Compound & Space group & Theory & ⟨V_Bader⟩(K) [Å³] & ⟨V_Bader⟩(Ce) [Å³] & ⟨V_Bader⟩(In) [Å³] & ⟨V_Bader⟩(Se) [Å³] \\
\hline
rhombohedral Ce3 In1 K3 Se8 & R-3m & r²SCAN+rVV10 & 22.1 & 20.6 & 17.6 & 39.6 \\